Computed values

[PBEsol] Ta2Nb2V2C5N in Pm: average distance from N to its 5 nearest neighbors = 2.089 angstrom, average distance from C to its 5 nearest neighbors = 2.119 angstrom